Simulation summary

Within r2SCAN meta-GGA, trigonal GaSc3Zn2 [No. 164] is found to have a cell parameter a of 4.711 angstrom, a lattice constant c of 5.777 angstrom, a ρ of 5.015 g cm⁻³ and an average nearest-neighbor distance of 2.837 angstrom. trigonal As2Ge2Te5 [No. 164] (-2.4% (10-10) biaxial strain, out-of-plane dimension fixed) was studied in HLE16, where its calculated lowest direct bandgap equals 0.315 eV. Within r2SCAN meta-GGA, hexagonal AgInNa2Se2 [No. 187] is found to have a lowest zone-centre optic mode frequency (negative when imaginary) of -41.87 cm-1. Within LAK, hexagonal Ag3Al2Cd3 [No. 189] is found to have a density of electronic states g(E) within roughly 0.2 eV on either side of the Fermi level of 0.264 states/eV per atom.